Computed values

Crystal, Space group, System, Theory, Remark, Stokes shift of Ce(III) luminescence [eV]
orthorhombic Al₂SrS₄, "Fddd, orthorhombic", -, r2SCAN+U ΔSCF, -, 0.09
La2Mg3Si3O12, I41/acd, -, r2SCAN+U ΔSCF, in a strongly distorted host, 0.37
triclinic AlLaBr₆, "P1̄, triclinic", -, r2SCAN+U ΔSCF, -, 0.16
monoclinic Al₄La₄BaLi₁₀SiO₂₀, "Cm, monoclinic", site: La1, r2SCAN+U ΔSCF, -, 0.27
hexagonal YGd₃BaSi₃O₁₃, "P6₃, hexagonal", -, r2SCAN+U ΔSCF, -, 0.56
monoclinic Al₂Sr₃Li₂ON₄, "P2₁/c, monoclinic", site: Sr1, r2SCAN+U ΔSCF, -, 0.30
hexagonal MgLuGd₃Si₃O₁₃, "P6₃, hexagonal", -, r2SCAN+U ΔSCF, -, 0.38
triclinic YLuGd₂Si₂O₁₀, "P1̄, triclinic", site: Gd1, r2SCAN+U ΔSCF, -, 0.70